DFT results

[HSE06] Ba1 Cu1 Sb1 Se3 (No. 11): calculated band gap = 1.4 eV
[HISS+SOC] HfPt3S8 (P-3m1), +1.5% biaxial strain in the (0001) plane: calculated band gap = 1.2 eV
[LDA] C2 N1 Nb6 (No. 149): calculated band gap = 0.0 eV
[r2SCAN50] Na3 P1 (No. 191): calculated band gap = 2.7 eV
[HSE06] Al1 Cu1 Zr1 (No. 194), using the TiCuAl cell parameters: calculated band gap = 0.0 eV
[HSE06] Ge3 Se2 Sn3 Te4 (No. 8), at 1.5 gigapascals: calculated band gap = 0.5 eV
[HSE06] ordered Sn₀.₈Ge₀.₂Te (No. 79), shear strain of +1.12% between the [100] and [001] directions: calculated band gap = 0.4 eV
[HSE12s] Au1 Mo1 Pt2 (No. 123), using the MoPt₂Cu cell parameters: calculated band gap = 0.0 eV